DFT results

lone Mn ad-atom directly on TiN(100), with no layer in between; RPBE (remark: the same calculation in r2SCAN+rVV10 missed its lab check on metal adatoms; the program warned about an electronic state); Eb of the adatom relative to the free atom (negative = bound) -1.018 eV
single titanium adatom on the clean (001) face of tetragonal W2N isostructural with β-Mo2N; r2SCAN+rVV10 (remark: this method missed its lab check on metal adatoms; the adatom is metastable, as it's lower once it enters or rearranges the surface; the slab's magnetism may be an artefact; the surface is metastable, as it has a lower form); Eb of the adatom relative to the free atom (negative = bound) -4.745 eV
single Ru adatom on monolayer MoS2 under 1.5% of biaxial tension; rev-vdW-DF2 (remark: the same calculation in r2SCAN+rVV10 missed its lab check on metal adatoms); Eb of the adatom relative to the free atom (negative = bound) -3.260 eV
a single Cu adatom on Mo(110) with Co in a quarter of its top layer; r2SCAN+rVV10 (remark: this method missed its lab check on metal adatoms; the added element's arrangement is assumed); Eb of the adatom relative to the free atom (negative = bound) -3.849 eV